First-principles data

| formula | symmetry | case | experiment | method | remark | result |
|---|---|---|---|---|---|---|
| LiCo2Si | Fm-3m | (110) facet, nonmagnetic calculation | - | r2SCAN | - | surface energy 2.3 J/m2 |
| monoclinic sodium antimony disulfide | C2/c | - | - | r2SCAN | - | electronic permittivity 6.84; lowest optical vibration at Γ 56 cm⁻¹; highest vibration at Γ, with the longitudinal shift 342 cm⁻¹; mean frequency of the polar vibrations 100 cm⁻¹ |
| ZnAlON | Pmm2 | - | - | r2SCAN | - | magnetic moment 0.0 μB/atom |
| Zn2GaAl | R3m | - | - | r2SCAN+rVV10 | - | plasma frequency along a 9.29 eV; plasma frequency along b 9.29 eV; plasma frequency along c 11.14 eV; highest plasma frequency of any direction 11.14 eV |
| Zr3Nb13 | Pm-3m | - | - | r2SCAN | - | bulk modulus 150 GPa |
| HfTa4WGa4 | P4/m | spin-orbit: if heavy | - | Ziman's formula (on r2SCAN's electron-phonon coupling, with PBEsol's spin-orbit correction) | - | rise of the phonon-limited resistivity with temperature at 300 K in r2SCAN, with any correction for spin-orbit coupling 0.358 % per K |
| Na3Au5S4 | Ccce | - | - | r2SCAN | - | formation energy -0.6 eV/atom |
| dioxygen difluoride (O2F2) | C2 | - | - | PBE0 | - | volume 20 Å³/atom |
| LiSrS | P4/nmm | - | - | r2SCAN | - | least plasma energy over polarisations 1.14 eV; ratio of the second-greatest to the greatest of the three principal plasma energies 1; share of sunlight that a flat surface absorbs 72 %; transmittance of daylight through a film 10 nm thick 72 %; plasmonic quality −ε1/ε2 at 633 nm 0.00; reflectance at 633 nm 15 % |
| YPaO4 | I4_1/amd | - | - | TASK | - | calculated excess of the least direct gap over the band gap in TASK 0.12 eV |
| CsPbSb | P3m1 | temperature: 600, bands: hse06, carriers: holes, doping: 19 | - | derived from strained cells' stresses (r2SCAN+rVV10) | - | speed of longitudinal sound 2.5 km/s |
| CaTaNbO4 | Pmm2 | temperature: 300 | - | Boltzmann equation in PET-MAD, on a structure that the potential relaxed and DFT didn't | - | share of the lattice thermal conductivity that is tunnelling between modes at 300 K by the Boltzmann equation in a learned potential 1.00 %; share of the heat-carrying phonons' scattering that is by four-phonon collisions at 300 K by the Boltzmann equation in a learned potential 3.0 %; free path beyond which half of the heat is carried at 300 K by the Boltzmann equation in a learned potential 50.6 nm; lattice thermal conductivity along a at 300 K by the Boltzmann equation in a learned potential 29.72 W/(m K); lattice thermal conductivity along b at 300 K by the Boltzmann equation in a learned potential 5.23 W/(m K); lattice thermal conductivity along c at 300 K by the Boltzmann equation in a learned potential 20.64 W/(m K) |
| Nb3CuB3 | Cmcm | (113) facet | - | r2SCAN | - | surface energy 3.1 J/m2 |
| LiAlGe2As4 | I-4 | - | - | r2SCAN+rVV10 | - | shear modulus 34 GPa; Young's modulus 85 GPa |
| gadolinia (Gd2O3) | C2/m | - | Gd2O3 (Ia-3): band gap 5.2 eV | HSE06 | - | calculated band gap 5.3 eV |
| RhO2 | I4/m | - | - | PBEsol | - | shear modulus 36 GPa; Young's modulus 99 GPa |
| delta-gallium selenide | - | - | - | r2SCAN with independent particles and HSE06's gap, where absorption reaches 1 per μm | by direct transitions alone, 0.33 eV above the indirect gap | photon energy at which absorption reaches 1 per μm 2.03 eV |
| ZrCoAs | F-43m | - | - | r2SCAN | - | volume 16 Å³/atom |
| calcium orthostannate (Ca2SnO4) | Pbam | - | band gap 5.05 eV | HSE06 | - | calculated band gap 4.5 eV |
| BaAgSb | P6_3/mmc | - | - | HSE06 | - | calculated band gap 0.5 eV |
| FeO(OH) | R3m | - | - | r2SCAN+rVV10 | - | magnetic moment 0.0 μB/atom |
| Y3GeS2 | P3_112 | - | - | r2SCAN | - | magnetic moment 0.0 μB/atom |
| CuPO3 | P212121 | - | - | r2SCAN | - | density 3.39 g/cm³; energy above competing phases 77 meV/atom; cohesive energy 4.86 eV/atom |
| ScHfIr4BeAl | P4/mmm | - | - | PBEsol | - | bulk modulus 225 GPa |
| Ti2TlC | P6_3/mmc | - | - | r2SCAN | - | shear modulus 97 GPa; Young's modulus 234 GPa |
| Rh3Zn2Al | P4/mmm | - | - | r2SCAN | - | magnetic moment 0.0 μB/atom |
| In4Ge4Si4AsP3 | P2_1 | - | - | r2SCAN+rVV10 | - | shear modulus 45 GPa; Young's modulus 112 GPa |
| RuCu2Al4 | R-3m | - | - | PBEsol | - | volume 14 Å³/atom |
| LaZrN2 | Fd-3m | - | - | r2SCAN | - | formation energy -1.7 eV/atom |
| tricalcium tungstate (Ca3WO6) | R-3 | (12-32) facet | - | r2SCAN+U | - | surface energy 1.1 J/m2 |
| Sc4SiPS2 | I4/mmm | - | - | PBEsol | - | density 3.50 g/cm³; states at Fermi level 0.29 per eV per atom |
| Ag6Sn3Ge4Si3P12 | R3 | (3-1-21) facet | - | r2SCAN+rVV10 | may be polar | surface energy 1.0 J/m2 |